DFT results

With r2SCAN meta-GGA, we obtain for Al on Ga's site next to Al on Ga's site in InGaZnO4 in P2/m (Ga and Zn ordered in rows, charge 0) a 2-atom average of the Ga net atomic charge (Bader) at 3.5 Å from the defect center of 1.92 e, a Bader effective charge of an individual O atom at a distance of 3.5 Å from the defect center of -1.30 e and a 2-atom average of the Zn net atomic charge (Bader) at 4.3 Å from the defect center of 1.33 e.
Calculations on the complex formed by C on the Si site and an interstitial Cu atom in α-quartz SiO2 (charge 0, spin 1/2, about C2 symmetry, nucleus: Cu with 2 O at 1.78 Å and 1 C at 1.91 Å, part of the defect and with the most spin) with PBEsol on HSE06 geometries (remark: transition-metal guests' couplings missed their lab check; the orbital term is left out, and may be large) yield an anisotropic part (A∥ − A_iso)/2 of the ⁶³Cu hyperfine interaction of -190 MHz.